Simulation summary

According to r2SCAN+rVV10 on rescaled rev-vdW-DF2 geometries, substitutional Al on one Si site 5.1 Å below the Si-terminated PtSi(011) surface (unit cell with b < a < c) (remark: the same calculation in rev-vdW-DF2 missed its lab check on pure metals) has a substitution energy (Al taken from solid Al, Si returned to solid Si) of -0.89 eV.
At the r2SCAN-D4//ωB97X-D3(BJ) level, the O-loss channel forming CF3⁻ in DEA to gaseous CF3O (parent molecule: trifluoromethoxy radical) (remark: not checked against measurements) shows a thermochemical threshold energy at 0 K of 2.73 eV.
At the r2SCAN+rVV10 level, ferroelectric ZrO2 (space group Pca2_1) with yttrium on 12.5% of the cation sites filling contiguous a-normal cation layers in succession and compensated by vacancies on 3.12% of the oxygen sites (unstressed, Zr28Y4O62 simulation cell, polarization switching of 32 f.u. along the lowest unconstrained path identified) (remark: the polar phase is strongly distorted) shows a volume per cation site (at the transition state) of 34.34 Å³ and a computed band gap (at the transition state) of 4.33 eV.
At the ωB97M-V/C-PCM//B3LYP-D4 level, the cleavage of the In–O bond by aqueous F⁻ in the InF2(H2O)-OIn(OH)2(H2O) cluster model of In2O3 (3 additional explicit water molecules, 1 M etchant, pathway in which the metal first binds the incoming group) (remark: this method missed its lab check; includes the metal's uptake of water; the metal may hold too few waters; forms with a further bridge, which can be much lower, were left out) shows a Gibbs energy of the reactant complex relative to the separated reactants (25 °C) of -83.8 kJ/mol, a Gibbs energy of the first transition state relative to the separated reactants (In-F forms, 25 °C) of -64.4 kJ/mol, a Gibbs energy of the intermediate relative to the separated reactants (with the bond whole and a new group other than water on the metal, 25 °C) of -120.4 kJ/mol, a Gibbs energy of the second transition state relative to the separated reactants (In-O breaks, 25 °C) of -61.3 kJ/mol and a Gibbs energy of the product complex relative to the separated reactants (25 °C) of -58.8 kJ/mol.
According to LAK on r2SCAN geometries, an O atom (bonded to 2 In, 1 Ga and 1 Zn; 3.07 Å from the defect) at an O vacancy holding two H (charge +2; as one H on metal and a hydroxyl; the missing O was bonded to 1 In, 1 Ga and 1 Zn; nearest metals Zn at 1.9 Å, Ga at 2.0 Å, In at 2.5 Å, Ga at 2.7 Å and Ga at 3.1 Å) in amorphous InGaZnO4 (remark: such values missed their lab check; a learned potential made the glass) has a quadrupole coupling C_Q of ¹⁷O of -1.89 MHz.
At the r²SCAN level, an In atom (bonded to 6 O; 3.30 Å from the defect) at interstitial H (charge +1; as a hydroxyl; nearest metals Zn at 2.5 Å, In at 2.6 Å, Ga at 2.7 Å, In at 2.8 Å and Zn at 2.9 Å) in amorphous oxide with a metal composition of In:Ga:Zn = 1:1:4 (remark: such values missed their lab check, which had only other elements; a learned potential made the glass; the sign means little, as η is near 1) shows a quadrupole coupling C_Q of ¹¹⁵In of 109 MHz and a field-gradient asymmetry η of 0.92.
At the DD-RSH-CAM level, Pt incorporated on the Si sublattice in alpha-Si3N4 (at the 6c position, 4 × N at ⟨d⟩ = 1.74 Å) shows a distance from the Pt atom to its nearest neighbour, N (charge -4) of 2.04 Å and a displacement of the Pt atom from the lattice site (charge -4) of 0.79 Å.
According to r2SCAN+rVV10, single Pt atom on a pristine 2D GaS sheet, one monolayer thick and freestanding (transition state for permeation through the layer) has a distance from the sheet's mid-plane of 1.50 Å, a Bader charge of Pt of -0.37 e, a Hirshfeld moment of Pt of 0.00 μB, a net spin moment of 0 μB, a shortest Pt-S distance of 2.38 Å and a shortest Pt-Ga distance of 2.40 Å.
According to r2SCAN+rVV10//rev-vdW-DF2, SiHI2(ads) → SiHI(ads) + I(ads) on Ni-terminated δ-Ni2Si(100) (axes b < a < c) (remark: not checked against measurements) has a reaction energy (each species adsorbed separately) of -0.50 eV.
At the HISS level, N vacancy close to the Si(001)/Si3N4 interface (0.1 Å into the Si from interface 1, total charge +2, reaction: H in the N vacancy → the vacancy + H on a nearby anion) (remark: one path at one site in one model; not checked against measurements) shows a forward barrier of 2.65 eV.
At the ωB97M-V/SMD//B3LYP-D4 level, the transition state in the aqueous cleavage of the Si-H bond of Si(SiH3)3-H (a cluster model of silicon) by HF with HCl (3 further explicit waters, etchant at 1 mol/L, its parts already together, direct path with no adduct; at this point: Si-F forms, Si-H breaks and 2 H transfers) shows a Si-H Wiberg bond order (bond to the leaving group) of 0.70, an intrinsic atomic orbital charge on the central Si of 0.18 e, an intrinsic atomic orbital charge on the leaving H of -0.24 e and a Si-F Wiberg bond order (forming bond) of 0.17.
According to r2SCAN with HSE06 band edges, Cl incorporated on the As sublattice in B3 AlAs (remark: a further charge may be stable) has a highest stable charge of 2 e and a lowest stable charge of 0.00 e.